Computed values

We ran LDA on the (101) facet of Mg5Y (P4/mmm) (6.7 Å film) (remark: doubtful) and found that its electronic density of states near the Fermi level (within about 0.2 eV) is 0.921 states/eV per atom.
When the (001) surface of Ni4InSn6 (I-42m) (14.1 Å film) is calculated with optB86b-vdW, the electronic density of states near the Fermi level (within about 0.2 eV) is 0.474 states/eV per atom.
We ran r2SCAN on the (001) surface of V2Ni3 (Cmcm) (8.2 Å film) and found that its electronic density of states near the Fermi level (within about 0.2 eV) is 0.944 states/eV per atom, its spin polarization around the Fermi energy is 28.34 % and its highest spin magnetic moment among all atomic sites is 1.510 μB.
When the (001) facet of Pd6Au5Al (Immm) (12.4 Å film) is calculated with PBEsol, the electronic density of states near the Fermi level (within about 0.2 eV) is 0.484 states/eV per atom.